{"compound": "alpha-quartz O2Si", "system": "N_O–Sn_Si center, charge 0, spin 1/2, about C1 symmetry, nucleus: O with 2 Si at 1.60 Å, 2.64 Å from the atom with the most spin", "method": "DD-PBE0 on HSE06 geometries", "¹⁷O isotropic hyperfine coupling constant [MHz]": -3.37, "uniaxial hyperfine constant b of the oxygen-17 nucleus (A∥ = a + 2b) [MHz]": -1.27, "¹⁷O quadrupolar coupling constant CQ [MHz]": -5.26, "atomic spin population (Voronoi partitioning) [electrons]": 0.005}
{"compound": "supported Au_2 cluster on Ru(0001) with a quarter-monolayer (2×2) adlayer of hcp-site O", "system": "unreacted with the surface", "method": "RPBE", "remark": "the same calculation in r2SCAN+rVV10 missed its lab check", "energy of the heaped or upright form less the flat-lying form [eV]": 0.48}
{"compound": "SiH3SiHSiH3 adspecies on the Si termination of NbSi2(10-12)", "method": "optB88-vdW//rev-vdW-DF2", "remark": "the same calculation in rev-vdW-DF2 missed its lab check; some starts fell apart, so it may be short-lived", "formation energy relative to SiH4(g) and H2(g) [eV]": -1.25}
{"compound": "reaction Ni(NH2)2(g) + e⁻ → Ni(NH2)(g) + NH2⁺(g) + 2e⁻", "method": "CCSD(T)//ωB97X-D3(BJ)", "remark": "not checked against measurements; spin-contaminated", "0 K thermochemical threshold energy [eV]": 14.50}
{"compound": "Si(100)-(2×1), with one OH and one H on each dimer, and every OH on the same side of the row", "system": "Cl atom (in Cl2HSi; bonded to Si; one of 2 alike) of reacted SiHCl3 (split into Cl2H2OSi (with OH from the slab, with no bond to the surface) and Cl (on Si)), coverage 0.85 per nm²", "method": "HSE06 ΔSCF on r2SCAN+rVV10 geometries", "remark": "its lab check passed, but had no case like this; other products may be lower", "EB(Cl 2p3/2) (adsorbate-free surface E_vac = 0, calibrated to one experimental line) [eV]": 204.65}
{"compound": "isolated neutral Al–Sn atom pair", "system": "lowest electronic state found", "method": "scalar-relativistic r2SCAN", "ΔE from the lowest to the next-lowest electronic configuration found at R = 1.1 Å [eV]": 0.28, "ΔE from the lowest to the next-lowest electronic configuration found at R = 1.2 Å [eV]": 0.49, "ΔE from the lowest to the next-lowest electronic configuration found at R = 1.3 Å [eV]": 0.69, "ΔE from the lowest to the next-lowest electronic configuration found at R = 1.4 Å [eV]": 0.89, "ΔE from the lowest to the next-lowest electronic configuration found at R = 1.8 Å [eV]": 0.86, "ΔE from the lowest to the next-lowest electronic configuration found at R = 2 Å [eV]": 0.15}
{"compound": "monoclinic HfO2", "system": "P_Hf, charge 0, spin 1/2, about C1 symmetry, nucleus: O with 1 P at 1.57 Å and 2 Hf at 2.21 to 2.29 Å, 1.57 Å from the atom with the most spin", "method": "HSE06", "remark": "this charge is never the stable one", "¹⁷O isotropic hyperfine coupling constant [MHz]": -46.8, "uniaxial hyperfine constant b of the oxygen-17 nucleus (A∥ = a + 2b) [MHz]": -15.1, "¹⁷O quadrupolar coupling constant CQ [MHz]": -6.04, "quadrupole asymmetry parameter": 0.33, "atomic spin population (Voronoi partitioning) [electrons]": 0.082, "site-projected net spin of s character (PAW sphere) [electrons]": 0.006}
{"compound": "the gas-phase oxidative addition Ir(CH2CHCH2)(CO)3 + SiH2Cl2 → Ir(CH2CHCH2)(SiH2Cl)Cl(CO)3", "method": "r2SCAN-D4//ωB97X-D3(BJ)", "remark": "the same calculation in ωB97M-V missed its lab check on transition metals' reaction enthalpies", "ΔrH(298 K) [kJ mol⁻¹]": 27.6}
{"compound": "the reaction Rh(C2H5)(CO)2* + H* → Rh(CO)2* + C2H6* on Al/Rh-terminated RhAl(110)", "method": "rev-vdW-DF2", "remark": "this method missed its lab check", "barrier height from the separately adsorbed reactants [eV]": 0.53}
{"compound": "interstitial H in amorphous InGaZnO4 (cooled at 3 K/ps)", "system": "charge +1, as a hydroxyl whose O is bonded to Zn at 1.96 Å, In at 2.17 Å, with the next O 1.77 Å from H", "method": "r2SCAN", "remark": "a learned potential made the glass; this method's wavenumbers just missed their lab check", "harmonic wavenumber of the O–H stretching mode [cm-1]": 3354, "O-H bond length [Å]": 0.983, "Bader charge on H [e]": 0.59}
{"compound": "bare TiN(100)", "system": "N atom (bonded to 2 C and Si) of intact adsorbed SiH3(NiPr2), coverage 0.86 per nm²", "method": "PBEsol ΔSCF on r2SCAN+rVV10 geometries", "remark": "not checked against measurements; the hole is probably overscreened in this small cell", "N 1s core-electron binding energy shift (ΔCEBE) relative to N attached to 2 C and Si in an isolated SiH3(NiPr2) molecule, once the adsorbate-free surface's work function is added [eV]": -1.61}
{"compound": "aqueous germanium–germanium bond oxidation in the GeHF2–GeH3 cluster model of Ge with HO2⁻ as the oxidant", "system": "3 further explicit waters, etchant at 1 mol/L, multistep oxidation", "method": "PBE0-D3(BJ)/SMD//B3LYP-D4", "remark": "this method missed its lab check; the change with temperature is unreliable; ωB97M-V's barriers for Ge and SiGe are far above those from measured etch rates", "log10 of the reaction rate per bond in 1/s from the Eyring equation at 80 °C with 1 M etchant": 1.1}
{"compound": "diamond (C)", "system": "Au_i", "method": "r2SCAN with HSE06 band edges", "remark": "a lower state may be missing; not converged with the cell's size; spin-orbit coupling matters here, and is left out; less sure for a partly filled d or f shell; the host's gap may be too narrow; the guest may have taken a host atom's site", "charge-state transition level (+/−) referenced to the VBM [eV]": 3.35, "charge-state transition level (+/−) under the CBM [eV]": 1.95}
{"compound": "single Rh adatom at a close-packed step on vicinal Mo(110)", "method": "transition-state theory on r2SCAN+rVV10", "remark": "this method missed its lab check on barriers; the slab's magnetism may be an artefact", "k_hop,down per path (T = 25 °C) [s⁻¹]": 5.8e-08, "k_hop,down per path (T = 100 °C) [s⁻¹]": 0.00048, "k_hop,down per path (T = 250 °C) [s⁻¹]": 14, "k_hop,down per path (T = 400 °C) [s⁻¹]": 4300}
{"compound": "the reaction CH3CH2CH2CH3* → CH3CH2CH2CH2* + H* on Al-terminated Al3Ti(110)", "method": "harmonic transition-state theory on RPBE//rev-vdW-DF2", "remark": "the reactant is unbound in this method, so this means little", "log10 of the forward rate constant in s⁻¹ at 200 °C": -6.3, "log10 of the forward rate constant in s⁻¹ at 300 °C": -3.1, "log10 of the forward rate constant in s⁻¹ at 400 °C": -0.8}
{"compound": "gaseous Ru(allyl)I⁺", "system": "doublet, cation of: (allyl)iodoruthenium", "method": "ωB97M-V//ωB97X-D3(BJ)", "remark": "a ground state's spin is unsure", "electronic energy difference E(quartet) − E(doublet) [eV]": 0.02}
{"compound": "wurtzite GaN", "system": "V_N, in its lowest form at each charge", "method": "HSE06", "remark": "not checked against measurements", "ΔE_form at ε_vol = -1.5% (hydrostatic), q = +3, EF at VBM [meV]": 225, "ΔE_form at ε_vol = +1.5% (hydrostatic), q = +3, EF at VBM [meV]": -227, "strain-induced shift in formation energy under -2% in-plane biaxial strain on (001), q = +3, EF = E_VBM [meV]": 654, "strain-induced shift in formation energy under +2% in-plane biaxial strain on (001), q = +3, EF = E_VBM [meV]": -307, "E_form(ε = -1%) − E_form(ε = 0), uniaxial σ ∥ [100], q = +3, EF = EV, lowest-energy orientation [meV]": 224, "E_form(ε = +1%) − E_form(ε = 0), uniaxial σ ∥ [100], q = +3, EF = EV, lowest-energy orientation [meV]": -13}
{"compound": "clean Si(001)-(2×1) surface", "system": "reaction SiH2Cl2(g) → SiHCl2* + H* (dissociative adsorption; SiHCl2 goes to the Ge atom and H to the Si atom) at the two atoms of one dimer (bare Si and bare Ge), 2.36 nm² cell", "method": "r2SCAN+rVV10", "formed Si-Ge bond length in the final state (FS) [Å]": 2.36, "formed H-Si bond length in the final state (FS) [Å]": 1.49}
{"compound": "bare tungsten(110)", "system": "thiophene adsorbed, 1.13 nm² cell", "method": "transition-state theory on r2SCAN+rVV10", "Arrhenius activation energy of molecular desorption at 250 °C [eV]": 3.04, "lg(A/s⁻¹) for desorption of the undissociated molecule, T = 250 °C": 18.2, "log10 of the rate constant for non-dissociative desorption in s⁻¹ at 150 °C": -18.1, "log10 of the rate constant for non-dissociative desorption in s⁻¹ at 250 °C": -11.1, "log10 of the rate constant for non-dissociative desorption in s⁻¹ at 350 °C": -6.4, "log10 of the rate constant for non-dissociative desorption in s⁻¹ at 450 °C": -3.1}
{"compound": "In-Zn-O in the amorphous phase (In:Zn at. ratio 1:1)", "system": "interstitial H (charge 0; as H on metal; nearest metals Zn at 1.8 Å, Zn at 1.8 Å, In at 3.6 Å, In at 3.6 Å and Zn at 3.6 Å)", "method": "r2SCAN", "remark": "not checked against measurements; a learned potential made the glass; this form is never the stable one in HSE06", "root-mean-square width of the entire electron spin resonance spectrum arising from indium, gallium and hydrogen hyperfine interactions [mT]": 15.0, "residual In, Ga and H hyperfine-induced ESR width without the dominant nucleus (SD of the full spectrum about its centre) [mT]": 3.7, "PR_spin (fraction of cell, ≈160 atoms)": 0.044}
{"compound": "one Na atom on free-standing graphene with a six-atom hole (one ring) whose 6 rim atoms each carry one H", "method": "HSE06+rVV10 on r2SCAN+rVV10 geometries", "remark": "the same calculation in r2SCAN+rVV10 missed its lab check", "E_sheet + E_free atom − E_sheet+atom at the most stable site [eV]": 0.62, "energy at the penetration transition state, referenced to the free atom [eV]": 0.59, "energy relative to an adatom on the pristine sheet at its deepest site [eV]": 0.18, "transition-state energy for passing through the sheet, relative to an adatom on the pristine sheet [eV]": 1.38}
{"compound": "LuSi", "space_group": "Cmcm, #63", "method": "PBEsol", "remark": "not checked against measurements", "G/A (ballistic) across (001) [×10¹⁵ S/m²]": 0.784, "G/A (ballistic) across (100) [×10¹⁵ S/m²]": 0.238, "G/A (ballistic) across (010) [×10¹⁵ S/m²]": 0.316, "G/A (ballistic) across (110) [×10¹⁵ S/m²]": 0.254, "G/A (ballistic) across (101) [×10¹⁵ S/m²]": 0.605, "G/A (ballistic) across (011) [×10¹⁵ S/m²]": 0.741}
{"compound": "SiIN(C(CH3)(NCH(CH3)2))(CH(CH3)2)* decomposition to SiI* and iPr-amd* on NiSi(111) with Ni/Si termination", "system": "iPr-amd: N,N'-diisopropylacetamidinate", "method": "harmonic transition-state theory on optB88-vdW//rev-vdW-DF2", "remark": "the same calculation in rev-vdW-DF2 missed its lab check on barriers; the surface itself rearranges; the saddle has no imaginary mode on a rigid slab; the saddle is mainly another motion than the bond's breaking", "log10 of the forward rate constant in s⁻¹ at 200 °C": 9.9, "log10 of the forward rate constant in s⁻¹ at 300 °C": 10.4, "log10 of the forward rate constant in s⁻¹ at 400 °C": 10.8}
{"compound": "an O vacancy near the interface of Hf0.5Zr0.5O2/SiO2 on Si(001)", "system": "0.8 Å into the amorphous SiO2 from interface 3, the second interface of SiO2 with Hf0.5Zr0.5O2, at a site bonded to 1 Hf + 1 Si + 1 Zr", "method": "HSE06", "remark": "one site in one model; the defect moves or rebonds away from this site; not converged with the cell's size; this method missed its lab check", "Hubbard U of the defect level, U_eff, with q = +1 as the middle charge state [eV]": -1.17}